Simulation summary

According to r²SCAN+rVV10, Cs₂Sn₂S₅ [#5] has an IR intensity of the strongest mode of 452 km/mol per formula unit, a volume-normalized sum of all IR mode intensities of 7.80 km/mol per Å³, a relative contribution of the strongest band to the total infrared intensity of 21 % and a maximum zone-center phonon frequency without the nonanalytic correction of 401 cm^-1.